According to DFT (PBE), tetragonal AgLuO2 (silver lutetium oxide) (I41/amd) (remark: doubtful) has a formation energy per atom of -2.1 eV atom⁻¹.

At the DFT (PBE) level, tetragonal ordered SrZr0.5Ti0.5O3 (I4/m) shows a formation energy per atom of -3.2 eV atom⁻¹.

At the DFT (PBE) level, tetragonal BaSrPtO4 (barium strontium platinum oxide) (I4mm) shows a formation energy per atom of -1.8 eV atom⁻¹.

At the DFT (PBE) level, monoclinic GeNiPtSi (Pm) shows a formation energy per atom of -0.5 eV atom⁻¹.

According to DFT (PBEsol), monoclinic O10Si2Zr3 (C2/m) has a formation energy per atom of -3.1 eV atom⁻¹.

At the optB88-vdW level, rhombohedral ordered Na0.5Li0.5NbO3 (R3) shows a formation energy per atom of -2.7 eV atom⁻¹.

According to DFT (PBE), Er5CoSn3 (P63/mcm) has a formation energy per atom of -0.6 eV atom⁻¹.

According to DFT (PBE), Ag2AuSn (Fm-3m) has a formation energy per atom of 0.0 eV atom⁻¹.